Calculated properties

methylated amorphous SiO₂ with 2.8 Si-CH₃/nm² and 1.4 OH/nm² (model of SiOCH), reaction O-H* + Mo(NtBu)2(NMe2)2 → O-Mo(NtBu)2(NMe2)* + HNMe2 (Mo(NtBu)2(NMe2)2 = bis(tert-butylimido)bis(dimethylamido)molybdenum), supercell area of 1.45 nm² / rev-vdW-DF2//r²SCAN+rVV10 (remark: r2SCAN+rVV10 missed its lab check on barriers; one patch of a glass that a learned potential made; the slab may have a lower form) / activation energy from the adsorbed state: 0.18 eV / ΔE‡ relative to the separated reactants: -0.78 eV